First-principles data

fcc Rh(111)/H/fcc Rh(111) junction with 7.1 H atoms per nm², stack given from the bottom upwards, close-packed rows parallel, two leads in alignment by r2SCAN meta-GGA (remark: an idealized interface) → average net charge of the interlayer's hydrogen atoms from Bader partitioning -0.10 e, smallest distance between an hydrogen atom and any rhodium atom 1.93 Å